{"formula": "a-In–Ga–Zn–O with cation ratio In:Ga:Zn = 2:1:2", "case": "O atom (bonded to 1 Ga and 3 Zn; 2.95 Å from the defect) at interstitial H (charge -1; as H on metal; nearest metals Zn at 1.6 Å, In at 2.1 Å, Zn at 2.5 Å, Ga at 2.5 Å and Zn at 3.2 Å)", "xc": "HSE06 on r2SCAN geometries", "remark": "such values missed their lab check; a learned potential made the glass; usually not the lowest form at this charge; includes a lasting rearrangement of the glass", "oxygen-17 quadrupolar coupling C_Q [MHz]": -2.39}
{"formula": "wurtzite GaN with Ca on 12.5% of the cation sites and Si on 12.5% of the cation sites", "case": "stress-free, one quasi-random Ga36Ca6Si6N48 cell", "xc": "r²SCAN", "remark": "the same calculation in HSE06 missed its lab check", "computed energy band gap (counting any defect levels) [eV]": 1.70}
{"formula": "interstitial O at the asymmetric 33.6° grain boundary (-2 -13 5)/(-3 -3 2) (Σ33) in bcc Mo", "case": "site ranked 86 of 90 from the most stable by a learned potential, 0.72 solute atoms per nm²", "xc": "PBEsol", "remark": "not checked against measurements", "segregation energy relative to the most stable bulk Mo site (negative = bound) [eV]": -0.54}
{"formula": "the reaction Rh(C2H4)2(acac)* → Rh(C2H4)2* + acac* on Rh(211)", "case": "acac: acetylacetonate", "xc": "r2SCAN+rVV10//rev-vdW-DF2", "remark": "this method puts whole depositions too far uphill; a pose with a barely broken bond is lower; the slab's lower magnetic state isn't used", "reaction energy with each species adsorbed separately [eV]": -1.46}
{"formula": "MgO", "sg": "Fm-3m", "case": "cleavage on the (311) plane, cut between atomic planes 0.63 Å apart, with O outermost on one side and Mg on the other", "xc": "r2SCAN+rVV10 on r2SCAN geometries", "remark": "not checked against measurements; may depend on the slab's thickness", "relaxed cleavage energy (sum over both faces, 1×1 cell) [J/m2]": 7.54, "sum of the unrelaxed surface energies of the two cleavage faces (γ1 + γ2) [J/m2]": 8.33}
{"formula": "bare Ru(0001)", "case": "reaction CHO2* → CHO* + O* at a full inhibitor layer of HCOOH (bound by HCOOH → CHO2* + ½ H2; 7.6 per nm²), 1.57 nm² cell", "xc": "transition-state theory on optB88-vdW//r2SCAN+rVV10", "remark": "r2SCAN+rVV10 missed its lab check on layers' densities and losses; a higher saddle may lie on the way; the product can fall back, so it assumes a further step that takes 1 s; the products may lie far above their lowest places; with estimated vibrations", "log10 of the net rate per site in s⁻¹ at 150 °C, for this reaction in the absence of competing ones": -21.9, "log10 of the net rate per site in s⁻¹ at 250 °C, for this reaction in the absence of competing ones": -17.8, "log10 of the net rate per site in s⁻¹ at 350 °C, for this reaction in the absence of competing ones": -15.0, "log10 of the net rate per site in s⁻¹ at 450 °C, for this reaction in the absence of competing ones": -12.9}
{"formula": "complex of Re_Mo and a nearby H adatom in unsupported monolayer 2H-MoSe2", "xc": "rev-vdW-DF2", "remark": "the same atoms are lower as another defect; a lower bound, as the guest's own compounds aren't counted; not checked against measurements", "E^f[X⁰] in the Mo-rich limit, with μ(Re) from hcp Re and μ(H) from H2(g) [eV]": 2.78, "E^f[X⁰] in the Se-rich limit, with μ(Re) from hcp Re and μ(H) from H2(g) [eV]": 0.93}
{"formula": "zinc blende Si0.5Ge0.5", "case": "H-Ga pair (H_i–Ga_Si), an ordered alloy, charge 0, Cs symmetry, local vibrational mode: the 3rd highest of 4 found about its light atoms, mostly of atoms other than the defect's H, in a phonon gap", "xc": "RPBE at r2SCAN's lattice", "remark": "its lab check passed, but had no case like this", "harmonic vibrational frequency (64-site supercell, single k-point) [cm-1]": 297}
{"formula": "gaseous GaMe(hfac)", "case": "name: (hexafluoroacetylacetonato)(methyl)gallium", "xc": "ωB97X-D3(BJ)", "zero point energy (ZPE) [eV]": 2.804}
{"formula": "N vacancy in a stack of monoclinic HfO2(010) between TiN(001) electrodes with 3.7 more O per nm²", "case": "6-fold Ti-coordinated site in the electrode, 4.2 Å from interface 1, 9.4×10¹³ cm⁻²", "xc": "PBEsol", "remark": "one site in one model; includes a wider rearrangement of the stack; not checked against measurements", "defect formation energy, EF set by the metal electrode, μ from the total energy of the N2 molecule [eV]": 2.50}
{"formula": "α-quartz silicon(IV) oxide", "sg": "P3221, no. 154", "case": "F-As pair (F_O–As_Si), charge -1, spin 1/2, about C1 symmetry, nucleus: O with 1 Si at 1.58 Å and 1 As at 2.04 Å, 2.04 Å from the atom with the most spin", "xc": "PBEsol on HSE06 geometries", "remark": "this charge is never the stable one; the sign means little, as η is near 1", "CQ(¹⁷O) [MHz]": 2.68}
{"formula": "the gas-phase dissociative electron attachment e⁻ + SiFClBr → SiFBr⁻ + Cl", "xc": "ωB97M-V//ωB97X-D3(BJ)", "remark": "not checked against measurements", "thermodynamic energy threshold E_thr at 0 K [eV]": 1.81}
{"formula": "a shorted capacitor of polar (Pca21) Hf0.5Zr0.5O2 (111) between Ru(0001) electrodes", "case": "6 cation planes thick, ordered alloy, hcp Ru strained to fit the film, abrupt single-domain model, polarization counted from cubic fluorite, polarized from bottom to top, with one O vacancy just above cation plane 4 from the bottom (by its place in the cubic fluorite), on a site that is threefold in the bulk, one per 45 Å², neutral cell, planes counted from the interface that the polarization points away from", "xc": "r2SCAN+rVV10", "remark": "not checked against measurements", "energy shift of the bands in cation layer 1 upon defect formation (EF set to zero) [eV]": -0.08, "energy shift of the bands in cation layer 2 upon defect formation (EF set to zero) [eV]": -0.20, "energy shift of the bands in cation layer 3 upon defect formation (EF set to zero) [eV]": -0.36, "energy shift of the bands in cation layer 4 upon defect formation (EF set to zero) [eV]": -0.39, "energy shift of the bands in cation layer 5 upon defect formation (EF set to zero) [eV]": -0.28, "energy shift of the bands in cation layer 6 upon defect formation (EF set to zero) [eV]": -0.05}
{"formula": "a-In–Ga–Zn–O with cation ratio In:Ga:Zn = 4:2:3", "case": "O atom (bonded to 1 In and 1 Ga at 1.79 to 2.01 Å), pristine, quenched model 4", "xc": "r²SCAN", "remark": "such values missed their lab check; a learned potential made the glass; the sign means little, as η is near 1", "oxygen-17 quadrupolar coupling C_Q [MHz]": -5.12, "electric field gradient asymmetry parameter": 0.97}
{"formula": "inverse spinel dizinc stannate", "sg": "P4122, no. 91", "case": "Al interstitial defect (Al_i), using elemental reference phases for the atomic chemical potentials", "xc": "r2SCAN with HSE06 band edges", "remark": "a lower state may be missing; the guest may have taken a host atom's site; not checked against measurements", "formation energy ΔEf with the Fermi level at the center of the bandgap [eV]": -4.99, "ground-state defect charge for EF − EV = Eg/2 [e]": 3}
{"formula": "CH2NCH adsorbed on Al-terminated θ-CuAl2(001)", "xc": "r2SCAN+rVV10//rev-vdW-DF2", "remark": "the same calculation in rev-vdW-DF2 missed its lab check", "E_form (ref. CH4(g), NH3(g), H2(g)) [eV]": 2.30}
{"formula": "gaseous Pt(HCOO)(CH3)(cod)", "case": "cod: 1,5-cyclooctadiene", "xc": "ωB97X-D3(BJ)", "dipole moment [D]": 5.87}
{"formula": "w-AlN:La with La at 8.33% of cation sites", "case": "(0001) film, εxx = εyy = +1%, single SQS cell (Al44La4N48)", "xc": "PBEsol", "remark": "not checked against measurements", "ε⊥^S (static, E ⊥ c)": 10.21, "εzz (static, z ∥ c) at constant strain": 12.37}
{"formula": "cubic ruthenium monoaluminide (RuAl)", "sg": "Pm-3m, no. 221", "case": "B bound to the Ru vacancy, B coordinated by 7 Ru and 1 Al, one Al displaced from its site onto the Ru sublattice, vacancy formation energy included, B from B2H6 with H2 as by-product, removed Ru referenced to elemental Ru", "xc": "PBEsol on rescaled r2SCAN geometries", "remark": "not checked against measurements", "dissolution energy neglecting zero-point vibrations [eV]": 1.84, "ΔE_sol (with r2SCAN ZPE correction) [eV]": 1.45}
{"formula": "elementary step (CH3)3CNH2* → CH3C(CH2)(CH3)NH2* + H* at the N/Ti-terminated (100) surface of TiN", "xc": "harmonic transition-state theory on rev-vdW-DF2", "remark": "this method missed its lab check on barriers", "log10(kf/s⁻¹) at 200 °C": -1.2, "log10(kf/s⁻¹) at 300 °C": 1.1, "log10(kf/s⁻¹) at 400 °C": 2.7, "log10 of the backward rate constant in site⁻¹ s⁻¹ at 300 °C and unit coverages": 8.3, "log₁₀ of the surface reaction probability per collision from the gas phase at 300 °C": -7.3}
{"formula": "the 180° domain wall on (10-10) in R3c LiTaO3", "case": "the X wall, at +1% biaxial strain across the polar axis", "xc": "HSE06 on r2SCAN+rVV10 geometries", "remark": "not checked against measurements; the cell's two walls differ", "domain wall energy density [mJ/m²]": 76.4, "Ea for one-step motion of the whole domain wall, per unit area [mJ/m²]": 7.8}
{"formula": "H-covered InP(110) at a coverage of 8.2 H atoms/nm², starting from the clean surface", "case": "reaction H(g) → H(surface), periodic surface cell, 1.47 nm² in area", "xc": "HSE06//r2SCAN+rVV10", "remark": "r2SCAN+rVV10 missed its lab check on metals", "mean ΔE_rxn from zero up to this coverage [eV]": -2.50}
{"formula": "bare monoclinic-phase HfO2 (-111) substrate", "case": "F atom (bonded to 2 Hf of the surface) of reacted XeF2 (split into Xe (on Hf) and 2 × F (on Hf)), adsorbed at a surface density of 0.76 × 10¹⁴ per cm²", "xc": "PBEsol ΔSCF on r2SCAN+rVV10 geometries", "remark": "its lab check passed, but had no case like this; other products may be lower", "F 1s core ionization energy (relative to the vacuum level of the surface with no adsorbate, calibrated using one experimental peak) [eV]": 690.24}
{"formula": "gaseous SiF3⁺", "case": "singlet, cation of: silicon trifluoride", "xc": "ωB97X-D3(BJ)", "Hirshfeld charge q(Si) [e]": 1.15, "Hirshfeld charge on each F atom [e]": -0.05}
{"formula": "OH-terminated amorphous Al2O3 (7.2 OH nm⁻²)", "case": "reaction O-H* + MoCl5 → O-MoCl4* + HCl at a full inhibitor layer of dichlorodimethylsilane (bound by SiMe2Cl2 + H* → SiC2H6Cl* + HCl; 3.6 per nm²), less one molecule per cell,, 1.11 nm² of surface per supercell", "xc": "rev-vdW-DF2//r2SCAN+rVV10", "remark": "not checked against measurements; one patch of a glass that a learned potential made; the slab has a lower form", "transition-state energy relative to the separated reactants [eV]": 0.73, "energy barrier with respect to the adsorbed state [eV]": 1.29, "ΔETS, inhibited minus uninhibited surface, each at its best site [eV]": 1.74, "reaction energy before product desorption, relative to the separated reactants [eV]": 0.21, "energy of the separated products relative to the separated reactants [eV]": -0.18}
{"formula": "oxygen vacancy in amorphous indium–gallium oxide (In:Ga atomic ratio 1:1)", "case": "simulation cell of 180 atoms, sample ID 6", "xc": "r²SCAN", "remark": "a learned potential made the glass; not checked against measurements", "long-range Em from the lowest-energy site in the +2 charge state [eV]": 1.29}
{"formula": "ZB gallium monoarsenide", "case": "Hf-for-Ga substitution (Hf_Ga), defects of charge +1 at 1×10²⁰ cm⁻³, 300 K, single-mode relaxation time approximation, no scattering by free electrons or holes", "xc": "HSE06 (partly with r2SCAN force constants) + T-matrix and Boltzmann transport", "remark": "the same calculation in r2SCAN missed its lab check on dopants that give free carriers; the defect's scattering is probably a little low; from a small supercell, whose images affect the defect strongly", "vibrational frequency below which modes carry 50% of the phonon heat flux [THz]": 1.5, "phonon mean free path ℓ at which the normalised accumulated κ is 50% [nm]": 110}
{"formula": "a-In–Ga–Zn–O with cation ratio In:Ga:Zn = 2:1:1", "case": "O atom (bonded to 2 In and 2 Zn; 2.43 Å from the defect) at interstitial H (charge -1; as H on metal; nearest metals Zn at 1.7 Å, In at 2.0 Å, Ga at 2.7 Å, In at 3.2 Å and In at 3.3 Å)", "xc": "HSE06 on r2SCAN geometries", "remark": "such values missed their lab check; a learned potential made the glass; usually not the lowest form at this charge", "oxygen-17 quadrupolar coupling C_Q [MHz]": -3.17}
{"formula": "second intermediate in the aqueous cleavage of the Si-O bond of Si(OH)3-OGe(OH)3 (a cluster model of SiGe's oxide) by water (helped by H3PO4)", "case": "3 further explicit waters, etchant at 1 mol/L, associative path; at this point: adduct", "xc": "B3LYP-D4/C-PCM", "Si–O distance to the leaving group [angstrom]": 1.799}
{"formula": "reaction 2 Ni(CH2CHCH2)Cp(g) + SiCl4(g) + 8/5 H2(g) → Ni2Si(s) + 16/5 CpH(g) + 4 HCl(g)", "xc": "r2SCAN+rVV10//rev-vdW-DF2", "remark": "this method missed its lab check, putting depositions too far uphill", "reaction energy without zero-point or thermal corrections [eV]": 1.36, "reaction Gibbs energy at 200 °C with all gaseous species at partial pressures of 1 bar [eV]": -0.61, "reaction Gibbs energy at 300 °C with all gaseous species at partial pressures of 1 bar [eV]": -1.00, "reaction Gibbs energy at 400 °C with all gaseous species at partial pressures of 1 bar [eV]": -1.37}
{"formula": "a-In–Ga–Zn–O with cation ratio In:Ga:Zn = 1:1:4", "case": "O atom (bonded to 2 In and 1 Zn; 3.61 Å from the defect) at interstitial H (charge +1; as a hydroxyl; nearest metals Zn at 2.4 Å, Zn at 2.4 Å, Zn at 2.5 Å, Zn at 2.7 Å and Zn at 2.8 Å)", "xc": "HSE06 on r2SCAN geometries", "remark": "such values missed their lab check; a learned potential made the glass", "oxygen-17 quadrupolar coupling C_Q [MHz]": 4.85}
{"formula": "gaseous ReI3⁻", "case": "sextet, anion of: rhenium triiodide", "xc": "ωB97X-D3(BJ)", "zero point energy (ZPE) [eV]": 0.038}